Compound	Case	Theory	Minimum H-Ir distance [Å]	Q_Bader of solute H [e]	Grain boundary expansion relative to the clean boundary, measured along the boundary normal [Å]
H at the Σ5 (210)[001] symmetric tilt grain boundary in fcc Ir	interstitial, 1.21 solute atoms per nm²	r²SCAN	1.81	-0.04	0.02